formula	symmetry	case	method	remark	result
θ-TaN(0001), with a full layer of NH in the places of the next N	-	surface N atom (bonded to H and 3 Ta; level with the surface's top heavy atom; one of 12 alike)	r2SCAN+rVV10	an idealized termination	bond length N-H 1.01 Å; bond length N-Ta 2.09 Å
gaseous CoBr2	-	name: cobalt dibromide	ωB97M-V//ωB97X-D3(BJ)	-	Co 3d share of the orbital emptied by vertical ionization 77 %; Co 4s share of the orbital emptied by vertical ionization 17 %; Br 4p share of the orbital emptied by vertical ionization 6 %; root-mean-square radius of the orbital emptied by vertical ionization 1.0 Å
single W adatom at a close-packed step of Cu(100)	-	-	r2SCAN+rVV10	this method missed its lab check on barriers; the adatom is metastable, as it's lower once it enters or rearranges the surface; functionals disagree on its spin	hopping barrier on the upper terrace 0.567 eV; hopping barrier along the step's foot 0.416 eV; barrier for descending the step by a hop, from its upper edge 1.130 eV; Ehrlich-Schwoebel barrier by a hop (descent saddle less terrace saddle) 0.660 eV; barrier for descending the step by exchange, from its upper edge 0.365 eV; Ehrlich-Schwoebel barrier by exchange (descent saddle less terrace saddle) -0.104 eV
IrAl	Pm3̄m	interstitial N (Nᵢ) diffusion, at 1 bar N₂, assuming a dilute solution and no compound formation	RPBE + harmonic transition-state theory on rescaled r2SCAN geometries and vibrations	not checked against measurements; the real crystal is probably full of vacancies, unlike this ideal one	log10 of the permeability in atoms/(m s) (100 °C) -33.6; log10 of the permeability in atoms/(m s) (400 °C) -10.4; log10 of the permeability in atoms/(m s) (800 °C) 0.4